PBEsol (partly with r²SCAN force constants) + T-matrix and Boltzmann transport gives the point defect H$_{N}$ in β-Si$_{3}$N$_{4}$ (P6$_{3}$/m, no. 176) (N 2c site on the threefold axis, neutral charge state, H relaxed off-site, defect concentration 1 × 10²⁰ cm⁻³) (remark: the same calculation in r2SCAN missed its lab check; this method makes the pure crystal's conductivity far too high; rough, as an atom is too loosely held to be harmonic) an average rate of phonon scattering by defects at 2 THz from bond-stiffness changes alone of 18 ns⁻¹, an average rate of phonon scattering by defects at 3 THz from bond-stiffness changes alone of 130 ns⁻¹, an average rate of phonon scattering by defects at 4 THz from bond-stiffness changes alone of 140 ns⁻¹, an average rate of phonon scattering by defects at 6 THz from bond-stiffness changes alone of 82 ns⁻¹, an average rate of phonon scattering by defects at 8 THz from bond-stiffness changes alone of 100 ns⁻¹ and an average rate of phonon scattering by defects at 12 THz from bond-stiffness changes alone of 100 ns⁻¹.

PBEsol (partly with r²SCAN force constants) + T-matrix and Boltzmann transport predicts that the point defect Pd$_{Ge}$ in zinc-blende GeSi (ordered cell, neutral defect density 1e20 cm⁻³) (remark: the same calculation in r2SCAN missed its lab check; rough, as its electronic state depends on the k-points; the real, disordered material conducts heat much less well; the force constants are rough) has an average rate of phonon scattering by defects at 0.5 THz from bond-stiffness changes alone of 1.0 ns⁻¹, an average rate of phonon scattering by defects at 1 THz from bond-stiffness changes alone of 150 ns⁻¹, an average rate of phonon scattering by defects at 1.5 THz from bond-stiffness changes alone of 71 ns⁻¹, an average rate of phonon scattering by defects at 2 THz from bond-stiffness changes alone of 91 ns⁻¹, an average rate of phonon scattering by defects at 3 THz from bond-stiffness changes alone of 89 ns⁻¹ and an average rate of phonon scattering by defects at 4 THz from bond-stiffness changes alone of 69 ns⁻¹.

PBEsol (partly with r²SCAN force constants) + T-matrix and Boltzmann transport gives the point defect F$_{C}$ in 4H-SiC (4H polytype, hexagonal C site, charge state +1, F relaxed off-center, free-carrier scattering neglected, defect concentration 1×10²⁰ cm⁻³) (remark: the same calculation in r2SCAN missed its lab check on dopants that give free carriers; the defect's scattering is probably a little low; from a small supercell, whose images affect the defect strongly; rough, as an atom is too loosely held to be harmonic) an average rate of phonon scattering by defects at 2 THz from bond-stiffness changes alone of 2.4 ns⁻¹, an average rate of phonon scattering by defects at 3 THz from bond-stiffness changes alone of 26 ns⁻¹, an average rate of phonon scattering by defects at 4 THz from bond-stiffness changes alone of 330 ns⁻¹, an average rate of phonon scattering by defects at 6 THz from bond-stiffness changes alone of 160 ns⁻¹, an average rate of phonon scattering by defects at 8 THz from bond-stiffness changes alone of 98 ns⁻¹ and an average rate of phonon scattering by defects at 12 THz from bond-stiffness changes alone of 99 ns⁻¹.

PBEsol (partly with r²SCAN force constants) + T-matrix and Boltzmann transport predicts that P on Al's site in wurtzite AlN (P63mc) (charge +2, no free-carrier scattering, 1e20 defects/cm³) (remark: the same calculation in r2SCAN missed its lab check on dopants that give free carriers; the defect's scattering is probably a little low) has an average rate of phonon scattering by defects at 2 THz from bond-stiffness changes alone of 0.063 ns⁻¹, an average rate of phonon scattering by defects at 3 THz from bond-stiffness changes alone of 0.44 ns⁻¹, an average rate of phonon scattering by defects at 4 THz from bond-stiffness changes alone of 1.7 ns⁻¹, an average rate of phonon scattering by defects at 6 THz from bond-stiffness changes alone of 15 ns⁻¹, an average rate of phonon scattering by defects at 8 THz from bond-stiffness changes alone of 59 ns⁻¹ and an average rate of phonon scattering by defects at 12 THz from bond-stiffness changes alone of 61 ns⁻¹.

HSE06 (partly with r²SCAN force constants) + T-matrix and Boltzmann transport gives the point defect Pt$_{i}$ in diamond cubic Si (Fd-3m, no. 227) (neutral charge state, defect density 1×10²⁰ cm⁻³) (remark: the same calculation in r2SCAN missed its lab check; from a small supercell, whose images affect the defect strongly; rough, as an atom is too loosely held to be harmonic) an average rate of phonon scattering by defects at 1 THz from bond-stiffness changes alone of 0.031 ns⁻¹, an average rate of phonon scattering by defects at 1.5 THz from bond-stiffness changes alone of 0.20 ns⁻¹, an average rate of phonon scattering by defects at 2 THz from bond-stiffness changes alone of 2.1 ns⁻¹, an average rate of phonon scattering by defects at 3 THz from bond-stiffness changes alone of 22 ns⁻¹, an average rate of phonon scattering by defects at 4 THz from bond-stiffness changes alone of 90 ns⁻¹ and an average rate of phonon scattering by defects at 6 THz from bond-stiffness changes alone of 170 ns⁻¹.

r²SCAN + T-matrix and Boltzmann transport gives the point defect H$_{i}$ in cubic AlAs (+1 charge state, 1 × 10²⁰ defects per cm³, excluding phonon scattering by free carriers) (remark: this method missed its lab check on dopants that give free carriers; the defect's scattering is probably a little low; rough, as an atom is too loosely held to be harmonic) an average rate of phonon scattering by defects at 0.5 THz from bond-stiffness changes alone of 0.077 ns⁻¹, an average rate of phonon scattering by defects at 1 THz from bond-stiffness changes alone of 1.9 ns⁻¹, an average rate of phonon scattering by defects at 1.5 THz from bond-stiffness changes alone of 26 ns⁻¹, an average rate of phonon scattering by defects at 2 THz from bond-stiffness changes alone of 140 ns⁻¹, an average rate of phonon scattering by defects at 3 THz from bond-stiffness changes alone of 57 ns⁻¹ and an average rate of phonon scattering by defects at 4 THz from bond-stiffness changes alone of 31 ns⁻¹.

r²SCAN + T-matrix and Boltzmann transport gives the point defect C$_{O}$ in c-In$_{2}$O$_{3}$ (1×10²⁰ cm⁻³ defects in the +4 charge state, C displaced on relaxation into an interstitial–vacancy-like pair, without phonon–carrier scattering) (remark: this method missed its lab check on dopants that give free carriers; the defect's scattering is probably a little low; the change in the bonds probably reaches beyond the atoms calculated; rough, as an atom is too loosely held to be harmonic) an average rate of phonon scattering by defects at 0.5 THz from bond-stiffness changes alone of 0.33 ns⁻¹, an average rate of phonon scattering by defects at 1 THz from bond-stiffness changes alone of 5.6 ns⁻¹, an average rate of phonon scattering by defects at 1.5 THz from bond-stiffness changes alone of 31 ns⁻¹, an average rate of phonon scattering by defects at 2 THz from bond-stiffness changes alone of 120 ns⁻¹, an average rate of phonon scattering by defects at 3 THz from bond-stiffness changes alone of 170 ns⁻¹ and an average rate of phonon scattering by defects at 4 THz from bond-stiffness changes alone of 150 ns⁻¹.

HSE06 (partly with r²SCAN force constants) + T-matrix and Boltzmann transport gives the point defect I$_{P}$ in zinc-blende InP (F-43m, no. 216) (+2 charge state, 1 × 10²⁰ defects per cm³, excluding phonon scattering by free carriers) (remark: the same calculation in r2SCAN missed its lab check on dopants that give free carriers; the defect's scattering is probably a little low) an average rate of phonon scattering by defects at 0.5 THz from bond-stiffness changes alone of 0.067 ns⁻¹, an average rate of phonon scattering by defects at 1 THz from bond-stiffness changes alone of 2.0 ns⁻¹, an average rate of phonon scattering by defects at 1.5 THz from bond-stiffness changes alone of 43 ns⁻¹, an average rate of phonon scattering by defects at 2 THz from bond-stiffness changes alone of 65 ns⁻¹ and an average rate of phonon scattering by defects at 3 THz from bond-stiffness changes alone of 35 ns⁻¹.

PBEsol (partly with r²SCAN force constants) + T-matrix and Boltzmann transport gives the point defect N$_{O}$ in monoclinic Ga$_{2}$O$_{3}$ (3-fold O site (2 tetrahedral Ga neighbors), q = 0, 1 unpaired e⁻, defect density 1e20 cm^-3) (remark: the same calculation in r2SCAN missed its lab check; leaves out scattering by the defect's spin or reorientation) an average rate of phonon scattering by defects at 1.5 THz from bond-stiffness changes alone of 0.17 ns⁻¹, an average rate of phonon scattering by defects at 2 THz from bond-stiffness changes alone of 0.71 ns⁻¹, an average rate of phonon scattering by defects at 3 THz from bond-stiffness changes alone of 2.2 ns⁻¹, an average rate of phonon scattering by defects at 4 THz from bond-stiffness changes alone of 15 ns⁻¹ and an average rate of phonon scattering by defects at 6 THz from bond-stiffness changes alone of 33 ns⁻¹.

HSE06 (partly with r²SCAN force constants) + T-matrix and Boltzmann transport gives the point defect Sn$_{Zn}$ in B4 ZnO (+2 charge state, 1 × 10²⁰ defects per cm³, excluding phonon scattering by free carriers) (remark: the same calculation in r2SCAN missed its lab check on dopants that give free carriers; the defect's scattering is probably a little low; the change in the bonds probably reaches beyond the atoms calculated; the longest shear waves are probably too slow) an average rate of phonon scattering by defects at 0.5 THz from bond-stiffness changes alone of 0.024 ns⁻¹ and an average rate of phonon scattering by defects at 1 THz from bond-stiffness changes alone of 0.32 ns⁻¹.

r²SCAN + T-matrix and Boltzmann transport predicts that Br on C's site in C (Fd-3m) (charge +1, no free-carrier scattering, 1e20 defects/cm³) (remark: this method missed its lab check on dopants that give free carriers) has an average rate of phonon scattering by defects at 4 THz from bond-stiffness changes alone of 1.6 ns⁻¹, an average rate of phonon scattering by defects at 6 THz from bond-stiffness changes alone of 10 ns⁻¹, an average rate of phonon scattering by defects at 8 THz from bond-stiffness changes alone of 49 ns⁻¹, an average rate of phonon scattering by defects at 12 THz from bond-stiffness changes alone of 260 ns⁻¹, an average rate of phonon scattering by defects at 16 THz from bond-stiffness changes alone of 140 ns⁻¹ and an average rate of phonon scattering by defects at 24 THz from bond-stiffness changes alone of 120 ns⁻¹.

PBEsol (partly with r²SCAN force constants) + T-matrix and Boltzmann transport predicts that the point defect Cl$_{O}$ in wurtzite BeO (P6$_{3}$mc, no. 186) (+1 charge state, 1 × 10²⁰ defects per cm³, excluding phonon scattering by free carriers) (remark: the same calculation in r2SCAN missed its lab check on dopants that give free carriers; the defect's scattering is probably a little low) has an average rate of phonon scattering by defects at 3 THz from bond-stiffness changes alone of 0.17 ns⁻¹, an average rate of phonon scattering by defects at 4 THz from bond-stiffness changes alone of 0.62 ns⁻¹, an average rate of phonon scattering by defects at 6 THz from bond-stiffness changes alone of 4.1 ns⁻¹, an average rate of phonon scattering by defects at 8 THz from bond-stiffness changes alone of 35 ns⁻¹, an average rate of phonon scattering by defects at 12 THz from bond-stiffness changes alone of 61 ns⁻¹ and an average rate of phonon scattering by defects at 16 THz from bond-stiffness changes alone of 62 ns⁻¹.

PBEsol (partly with r²SCAN force constants) + T-matrix and Boltzmann transport gives V on Hf's site in monoclinic HfO2 (P21/c) (charge +1, no free-carrier scattering, 1e20 defects/cm³) (remark: the same calculation in r2SCAN missed its lab check on dopants that give free carriers; the defect's scattering is probably a little low; the host's anharmonic force constants fit less well than usual) an average rate of phonon scattering by defects at 1.5 THz from bond-stiffness changes alone of 3.1 ns⁻¹, an average rate of phonon scattering by defects at 2 THz from bond-stiffness changes alone of 19 ns⁻¹, an average rate of phonon scattering by defects at 3 THz from bond-stiffness changes alone of 68 ns⁻¹, an average rate of phonon scattering by defects at 4 THz from bond-stiffness changes alone of 57 ns⁻¹, an average rate of phonon scattering by defects at 6 THz from bond-stiffness changes alone of 73 ns⁻¹ and an average rate of phonon scattering by defects at 8 THz from bond-stiffness changes alone of 110 ns⁻¹.

r²SCAN + T-matrix and Boltzmann transport gives the point defect Ti$_{Sn}$ in tetragonal rutile SnO$_{2}$ (neutral charge state, defect density 1×10²⁰ cm⁻³) (remark: this method missed its lab check) an average rate of phonon scattering by defects at 1.5 THz from bond-stiffness changes alone of 0.081 ns⁻¹, an average rate of phonon scattering by defects at 2 THz from bond-stiffness changes alone of 0.36 ns⁻¹, an average rate of phonon scattering by defects at 3 THz from bond-stiffness changes alone of 33 ns⁻¹, an average rate of phonon scattering by defects at 4 THz from bond-stiffness changes alone of 31 ns⁻¹, an average rate of phonon scattering by defects at 6 THz from bond-stiffness changes alone of 15 ns⁻¹ and an average rate of phonon scattering by defects at 8 THz from bond-stiffness changes alone of 59 ns⁻¹.

PBEsol (partly with r²SCAN force constants) + T-matrix and Boltzmann transport predicts that Ta on Ga's site in wurtzite GaN (P63mc) (charge +2, no free-carrier scattering, 1e20 defects/cm³) (remark: the same calculation in r2SCAN missed its lab check on dopants that give free carriers; the defect's scattering is probably a little low; from a small supercell, whose images affect the defect strongly) has an average rate of phonon scattering by defects at 1 THz from bond-stiffness changes alone of 0.053 ns⁻¹, an average rate of phonon scattering by defects at 1.5 THz from bond-stiffness changes alone of 0.27 ns⁻¹, an average rate of phonon scattering by defects at 2 THz from bond-stiffness changes alone of 0.87 ns⁻¹, an average rate of phonon scattering by defects at 3 THz from bond-stiffness changes alone of 4.3 ns⁻¹, an average rate of phonon scattering by defects at 4 THz from bond-stiffness changes alone of 16 ns⁻¹ and an average rate of phonon scattering by defects at 6 THz from bond-stiffness changes alone of 33 ns⁻¹.

HSE06 (partly with r²SCAN force constants) + T-matrix and Boltzmann transport predicts that the point defect Sb$_{P}$ in zinc-blende GaP (neutral charge state, defect density 1×10²⁰ cm⁻³) (remark: the same calculation in r2SCAN missed its lab check) has an average rate of phonon scattering by defects at 0.5 THz from bond-stiffness changes alone of 0.00092 ns⁻¹, an average rate of phonon scattering by defects at 1 THz from bond-stiffness changes alone of 0.018 ns⁻¹, an average rate of phonon scattering by defects at 1.5 THz from bond-stiffness changes alone of 0.13 ns⁻¹, an average rate of phonon scattering by defects at 2 THz from bond-stiffness changes alone of 0.81 ns⁻¹ and an average rate of phonon scattering by defects at 3 THz from bond-stiffness changes alone of 21 ns⁻¹.

HSE06 (partly with r²SCAN force constants) + T-matrix and Boltzmann transport predicts that interstitial F in BN (F-43m) (charge +1, no free-carrier scattering, 1e20 defects/cm³) (remark: the same calculation in r2SCAN missed its lab check on dopants that give free carriers; the defect's scattering is probably a little low; from a small supercell, whose images affect the defect strongly) has an average rate of phonon scattering by defects at 3 THz from bond-stiffness changes alone of 0.049 ns⁻¹, an average rate of phonon scattering by defects at 4 THz from bond-stiffness changes alone of 0.17 ns⁻¹, an average rate of phonon scattering by defects at 6 THz from bond-stiffness changes alone of 1.2 ns⁻¹, an average rate of phonon scattering by defects at 8 THz from bond-stiffness changes alone of 8.6 ns⁻¹, an average rate of phonon scattering by defects at 12 THz from bond-stiffness changes alone of 78 ns⁻¹ and an average rate of phonon scattering by defects at 16 THz from bond-stiffness changes alone of 90 ns⁻¹.

r²SCAN + T-matrix and Boltzmann transport predicts that Ge on In's site in wurtzite InN (P63mc) (charge +1, no free-carrier scattering, 1e20 defects/cm³) (remark: this method missed its lab check on dopants that give free carriers; the defect's scattering is probably a little low) has an average rate of phonon scattering by defects at 0.5 THz from bond-stiffness changes alone of 0.0093 ns⁻¹, an average rate of phonon scattering by defects at 1 THz from bond-stiffness changes alone of 0.14 ns⁻¹, an average rate of phonon scattering by defects at 1.5 THz from bond-stiffness changes alone of 0.76 ns⁻¹, an average rate of phonon scattering by defects at 2 THz from bond-stiffness changes alone of 2.7 ns⁻¹, an average rate of phonon scattering by defects at 3 THz from bond-stiffness changes alone of 25 ns⁻¹ and an average rate of phonon scattering by defects at 4 THz from bond-stiffness changes alone of 37 ns⁻¹.

PBEsol (partly with r²SCAN force constants) + T-matrix and Boltzmann transport gives the point defect C$_{B}$ in zinc-blende BP (F-43m, no. 216) (+1 charge state, 1 × 10²⁰ defects per cm³, excluding phonon scattering by free carriers) (remark: the same calculation in r2SCAN missed its lab check on dopants that give free carriers) an average rate of phonon scattering by defects at 1.5 THz from bond-stiffness changes alone of 0.0012 ns⁻¹, an average rate of phonon scattering by defects at 2 THz from bond-stiffness changes alone of 0.0041 ns⁻¹, an average rate of phonon scattering by defects at 3 THz from bond-stiffness changes alone of 0.024 ns⁻¹, an average rate of phonon scattering by defects at 4 THz from bond-stiffness changes alone of 0.094 ns⁻¹, an average rate of phonon scattering by defects at 6 THz from bond-stiffness changes alone of 1.0 ns⁻¹ and an average rate of phonon scattering by defects at 8 THz from bond-stiffness changes alone of 5.2 ns⁻¹.

HSE06 (partly with r²SCAN force constants) + T-matrix and Boltzmann transport gives the point defect Sc$_{Mg}$ in rock-salt MgO (+1 charge state, 1 × 10²⁰ defects per cm³, excluding phonon scattering by free carriers) (remark: the same calculation in r2SCAN missed its lab check on dopants that give free carriers; the defect's scattering is probably a little low) an average rate of phonon scattering by defects at 2 THz from bond-stiffness changes alone of 0.032 ns⁻¹, an average rate of phonon scattering by defects at 3 THz from bond-stiffness changes alone of 0.18 ns⁻¹, an average rate of phonon scattering by defects at 4 THz from bond-stiffness changes alone of 0.65 ns⁻¹, an average rate of phonon scattering by defects at 6 THz from bond-stiffness changes alone of 3.2 ns⁻¹, an average rate of phonon scattering by defects at 8 THz from bond-stiffness changes alone of 22 ns⁻¹ and an average rate of phonon scattering by defects at 12 THz from bond-stiffness changes alone of 130 ns⁻¹.

r²SCAN + T-matrix and Boltzmann transport predicts that the point defect Hf$_{Al}$ in corundum (Al$_{2}$O$_{3}$) (1 × 10²⁰ cm⁻³ neutral defects, each with 1 unpaired spin) (remark: this method missed its lab check; leaves out scattering by the defect's spin or reorientation) has an average rate of phonon scattering by defects at 2 THz from bond-stiffness changes alone of 0.27 ns⁻¹, an average rate of phonon scattering by defects at 3 THz from bond-stiffness changes alone of 1.3 ns⁻¹, an average rate of phonon scattering by defects at 4 THz from bond-stiffness changes alone of 4.4 ns⁻¹, an average rate of phonon scattering by defects at 6 THz from bond-stiffness changes alone of 39 ns⁻¹, an average rate of phonon scattering by defects at 8 THz from bond-stiffness changes alone of 100 ns⁻¹ and an average rate of phonon scattering by defects at 12 THz from bond-stiffness changes alone of 120 ns⁻¹.

r²SCAN + T-matrix and Boltzmann transport predicts that the point defect Sn$_{Zn}$ in zinc-blende ZnSe (+2 charge state, 1 × 10²⁰ defects per cm³, excluding phonon scattering by free carriers) (remark: this method missed its lab check on dopants that give free carriers; the defect's scattering is probably a little low; the change in the bonds probably reaches beyond the atoms calculated) has an average rate of phonon scattering by defects at 0.5 THz from bond-stiffness changes alone of 0.024 ns⁻¹, an average rate of phonon scattering by defects at 1 THz from bond-stiffness changes alone of 0.46 ns⁻¹, an average rate of phonon scattering by defects at 1.5 THz from bond-stiffness changes alone of 5.4 ns⁻¹, an average rate of phonon scattering by defects at 2 THz from bond-stiffness changes alone of 55 ns⁻¹ and an average rate of phonon scattering by defects at 3 THz from bond-stiffness changes alone of 26 ns⁻¹.

PBEsol (partly with r²SCAN force constants) + T-matrix and Boltzmann transport gives Mo on Ga's site in zinc-blende GaAs (F-43m) (charge +1, 2 unpaired electrons, no free-carrier scattering, 1e20 defects/cm³) (remark: the same calculation in r2SCAN missed its lab check on dopants that give free carriers; the defect's scattering is probably a little low; leaves out scattering by the defect's spin or reorientation; from a small supercell, whose images affect the defect strongly) an average rate of phonon scattering by defects at 0.5 THz from bond-stiffness changes alone of 0.033 ns⁻¹, an average rate of phonon scattering by defects at 1 THz from bond-stiffness changes alone of 0.78 ns⁻¹, an average rate of phonon scattering by defects at 1.5 THz from bond-stiffness changes alone of 7.7 ns⁻¹, an average rate of phonon scattering by defects at 2 THz from bond-stiffness changes alone of 31 ns⁻¹, an average rate of phonon scattering by defects at 3 THz from bond-stiffness changes alone of 39 ns⁻¹ and an average rate of phonon scattering by defects at 4 THz from bond-stiffness changes alone of 8.5 ns⁻¹.

HSE06 (partly with r²SCAN force constants) + T-matrix and Boltzmann transport gives the point defect Si$_{i}$ in cubic AlP (+2 charge state, 1 × 10²⁰ defects per cm³, excluding phonon scattering by free carriers) (remark: the same calculation in r2SCAN missed its lab check on dopants that give free carriers; the defect's scattering is probably a little low; rough, as an atom is too loosely held to be harmonic) an average rate of phonon scattering by defects at 1 THz from bond-stiffness changes alone of 2.7 ns⁻¹, an average rate of phonon scattering by defects at 1.5 THz from bond-stiffness changes alone of 270 ns⁻¹, an average rate of phonon scattering by defects at 2 THz from bond-stiffness changes alone of 120 ns⁻¹, an average rate of phonon scattering by defects at 3 THz from bond-stiffness changes alone of 51 ns⁻¹, an average rate of phonon scattering by defects at 4 THz from bond-stiffness changes alone of 110 ns⁻¹ and an average rate of phonon scattering by defects at 6 THz from bond-stiffness changes alone of 97 ns⁻¹.